Simulation summary

CuAu2 (space group C2/m) by r2SCAN => mean interband ε2 from 800 to 2500 nm 17
Y2Pd9Pt (space group P4/mmm) by r2SCAN => states at Fermi level with spin-orbit coupling 0.63 per eV per atom